Calculated properties

At the optB88-vdW//rev-vdW-DF2 level, SiH2I adsorbed on the Mo (110) facet (remark: the same calculation in rev-vdW-DF2 missed its lab check; some starts fell apart, so it may be short-lived) shows an E_f [SiH4(g)/HI(g)/H2(g) reference] of -2.86 eV.

According to r2SCAN on r2SCAN+rVV10 geometries, the reaction Si-O + NH3 → Si-NH2 + H-O of one molecule with one Si-O bond in Al2SiO5 (amorphous) (one representative bond, r = 1.61 Å, attacked atom Si (neighbors O ×4), leaving atom O (neighbors Si ×1, Al ×1, bond angle 150°)) (remark: barely checked against measurements; a learned potential made the glass; other bonds change too; probably about 0.2 eV too low, to judge by coupled cluster on molecules; the search is unsure in glasses with a metal; the highest of 2 saddles; the attacked bond doesn't fully break; a higher saddle may lie on the way) has a transition-state energy relative to the gas-phase molecule and pristine glass of 2.75 eV.

At the r2SCAN+rVV10 with HSE06 band edges level, C_i in wurtzite CdS (space group P6_3mc) (at the chemical-potential limit giving the lowest formation energy, Δμ(C) = 0 eV (elemental reference)) (remark: a lower state may be missing; an unsure finite-size correction; not checked against measurements) shows a formation energy at the VBM for charge state +4 of 2.35 eV and a formation energy at the VBM for charge state +3 of 2.51 eV.

According to ωB97M-V/SMD//B3LYP-D4, the SiH(NH2)2–NHSiH3 + HF/H3O⁺ reaction in water (Si–N cleavage, cluster model of H-rich nitride or polysilazane) (explicit solvation by 3 extra waters, 1 molar etchant in preassociated form, associative channel) (remark: this method missed its lab check; the change with temperature is unreliable; probably overstates the barrier, as another protonated group would leave first; ωB97M-V's Si-N barriers are far below those from measured etch rates) has a Gibbs energy of activation at 80 °C taken as the largest increase from the reactants or any preceding minimum of 28.3 kJ/mol and a log10 of the pseudo-first-order Eyring rate constant per bond in s⁻¹ at 80 °C and 1 mol/L preassociated etchant of 8.7.

At the HSE level, interstitial As in 3C-SiC (space group F-43m) (remark: a lower state may be missing; the guest may have taken a host atom's site; a further charge may be stable; this method missed its lab check) shows a q_max (stable charge states) of 5 e.

According to r2SCAN+rVV10, wurtzite AlN co-doped with Mg (16.7% of cation sites) and Zr (16.7% of cation sites) ((0001) film, -1% biaxial strain, one Al32Mg8Zr8N48 SQS) has an average Z*_Born(Al) for directions perpendicular to c of 2.61 e, a mean Z*33 of Al (3 ∥ c) of 2.73 e, an average Z*_Born(Mg) for directions perpendicular to c of 1.84 e, a mean Z*33 of Mg (3 ∥ c) of 2.02 e, an average Z*_Born(Zr) for directions perpendicular to c of 3.86 e and a mean Z*33 of Zr (3 ∥ c) of 4.15 e.

According to PBEsol (partly with r2SCAN force constants) + T-matrix and Boltzmann transport, B_Ga in ZnInGaO4 (space group R3m) (ordered structure, charge state +2, off-center B, free-carrier scattering neglected, defect concentration 1 × 10²⁰ cm⁻³) (remark: the same calculation in r2SCAN missed its lab check on dopants that give free carriers; the real, disordered material conducts heat much less well) has a mean phonon-defect scattering rate at 0.5 THz (mass perturbation only) of 0.0043 ns⁻¹, a mean phonon-defect scattering rate at 1 THz (mass perturbation only) of 0.064 ns⁻¹, a mean phonon-defect scattering rate at 1.5 THz (mass perturbation only) of 0.32 ns⁻¹, a mean phonon-defect scattering rate at 2 THz (mass perturbation only) of 0.85 ns⁻¹, a mean phonon-defect scattering rate at 3 THz (mass perturbation only) of 1.8 ns⁻¹ and a mean phonon-defect scattering rate at 4 THz (mass perturbation only) of 5.7 ns⁻¹.

According to r2SCAN+rVV10, one Sb atom on free-standing monolayer 1H-WSe2 with two neighbouring Se vacancies in the upper face (at the transition state for passing through) has a signed height from the midplane of the layer, positive above of -0.46 Å, a Sb Bader charge of 0.23 e, a Hirshfeld spin population of Sb, N↑ − N↓ of 0.03 Bohr magnetons, a total magnetization of 1 Bohr magnetons, a minimum Sb–Se distance of 2.45 Å and a minimum Sb–W distance of 2.55 Å.

At the r2SCAN+rVV10 level, an unsupported 8-cation-layer (101) slab cleaved from ferroelectric o-HfO2 (Pca21) (polar axis ∥ c, surface O-to-F exchange (2 F per O) at a coverage of 3 exchanged O per 36 Å² on each face) (remark: not checked against measurements; it may have no barrier to the lower form; only metastable) shows a mean bond length of F bound to 1 cation (at the polarization's negative face) of 1.87 Å, a mean Bader charge of F bound to 1 cation (at the polarization's negative face) of -0.64 e, an average bond length d_avg of F coordinated to 2 metal atoms at the surface with negative polarization charge of 2.12 Å, a ⟨q_Bader⟩ of F bound to 2 cations at the P− face of -0.74 e, an average bond length d_avg of O coordinated to 3 metal atoms at the surface with negative polarization charge of 2.08 Å and a ⟨q_Bader⟩ of O bound to 3 cations at the P− face of -1.29 e.

According to harmonic transition-state theory on RPBE//rev-vdW-DF2, the reaction Ru(acac)3* → Ru(CH3C(O)CHC(CH2)O)(acac)2* + H* on Ru(0001) precovered with 1.3 acac per nm² (1.59 nm² cell, acac: acetylacetonate) (remark: any barrier to entering the layer is left out; may be too fast, as any rise to the separated fragments isn't counted) has a log10 of the unblocked reaction probability per gas-surface encounter at 300 °C (no blocking by the layer) of -31.3.

According to PBE0-D3(BJ)//ωB97X-D3(BJ), the gas-phase bond fission of ClOF yielding ClF + O (remark: not checked against measurements) has a 0 K bond dissociation energy of 1.79 eV.

At the optB88-vdW//r2SCAN+rVV10 level, the reaction HfCl4 → HfCl3* + Cl* at a full inhibitor layer of trichloro(propyl)silane (bound by Si(nPr)Cl3 → SiC3H7Cl2* + Cl*; 2.0 per nm²), less one molecule per cell, on bare Cu(111) surface (supercell area of 1.48 nm²) (remark: not checked against measurements) shows a ΔETS (vs. separated reactants) of -0.80 eV, an activation barrier relative to the adsorbed state of 0.44 eV, an inhibitor-induced shift in transition-state energy (inhibited minus uninhibited surface, each at its best site) of -0.10 eV and a final-state energy with products adsorbed, relative to reactants at infinite separation of -0.99 eV.

At the GGA-PBEsol level, Pt_2 on single-layer MoS2 (most stable configuration found, no reaction with the surface) (remark: the same calculation in r2SCAN+rVV10 missed its lab check) shows a per-atom dissociation energy of the supported cluster into isolated adatoms of 0.16 eV, a ΔE for detaching one adatom to infinite separation on the surface of 0.32 eV and an excess energy per atom relative to the bulk metal of 2.65 eV.

At the ωB97M-V//ωB97X-D3(BJ) level, gaseous MoClBr (name: bromochloromolybdenum) shows a GS spin multiplicity of 5.

At the transition-state theory on optB88-vdW//r2SCAN+rVV10 level, the reaction PhCOOH → C7H5O2* + H* (by O-H scission, opening one of the surface's Si-O bonds; PhCOOH = benzoic acid) on amorphous SiO2 surface bearing 4.1 OH groups per nm² (supercell area 1.45 nm², p_gas = 10 Pa) (remark: r2SCAN+rVV10 missed its lab check on sticking probabilities; one patch of a glass that a learned potential made; the product can fall back, so it assumes a further step that takes 1 s; the slab has a lower form; with estimated vibrations) shows a lg(r_net / s⁻¹) per site, competing pathways excluded, T = 150 °C of -9.4, a lg(r_net / s⁻¹) per site, competing pathways excluded, T = 250 °C of -7.7, a lg(r_net / s⁻¹) per site, competing pathways excluded, T = 350 °C of -8.5 and a lg(r_net / s⁻¹) per site, competing pathways excluded, T = 450 °C of -9.2.

According to B2GP-PLYP-D3(BJ)//ωB97X-D3(BJ), the gas-phase dissociative electron attachment e⁻ + SnMeI3 → SnMeI2⁻ + I (remark: not checked against measurements) has a thermodynamic energy threshold E_thr at 0 K of -0.63 eV.